PBE0-D3(BJ) run on gaseous AlH(CH3)I finished: permanent dipole moment = 1.80 D, E(HOMO) = -7.50 eV, theoretical E_LUMO − E_HOMO = 6.04 eV, ZPVE = 112.6 kJ mol⁻¹, Sm° (T = 298 K) = 335 J/(mol K)
a mean-field microkinetic model on optB88-vdW//rev-vdW-DF2 (worse than guessing on published processes) run on thermal ALD of Ir on Ir(111) from IrCp(CO)2, then HCHO, doses: 10 Pa for 2 s then 100 Pa for 10 s, with 5 s purges (remark: this model missed its lab check; the precursor already loosens a ligand as it lands; the model has no sink for the precursor's carbon, so any that stays limits growth; no growth of Ir, with solid C favoured; that may be false, as this functional puts deposition too far uphill) finished: net areal density of Ir atoms added per cycle at 100 °C = 0.00 atoms/nm², net areal density of Ir atoms added per cycle at 200 °C = 0.00 atoms/nm², net areal density of Ir atoms added per cycle at 300 °C = 0.00 atoms/nm², net areal density of Ir atoms added per cycle at 400 °C = 0.00 atoms/nm²
r2SCAN+rVV10 run on HfCl4 adsorbed on the clean α-Al2O3(1-102) surface, intact molecule, surface coverage 0.82 nm^-2 finished: E_def,surf = 1.81 eV, ΔE_def of the adsorbate = 2.38 eV, ΔE_int of the deformed adsorbate and slab = -7.82 eV, non-local van der Waals contribution to the adsorption energy = -0.62 eV, adsorption ΔZPE = 0.05 eV, highest harmonic wavenumber of the adsorbate = 395 1/cm
r²SCAN run on a-InGaZnO4 obtained at a quenching rate of 270 K ps⁻¹, In atom (bonded to 6 O; 3.34 Å from the defect) at an O vacancy (charge 0; the missing O was bonded to 1 In and 2 Ga; nearest metals Ga at 1.4 Å, Ga at 1.5 Å, In at 2.3 Å, In at 3.3 Å and In at 3.7 Å) (remark: such values missed their lab check, which had only other elements; a learned potential made the glass; includes a lasting rearrangement of the glass) finished: ¹¹⁵In C_Q = 212 MHz, quadrupolar asymmetry = 0.05